DFT results

- Sm3BiO6 in Ia-3, #206: HSEsol E_form -3.00 eV/atom
- Bi12Te17 in C2/m, #12, NM calculation: r2SCAN+rVV10 E_form -0.19 eV/atom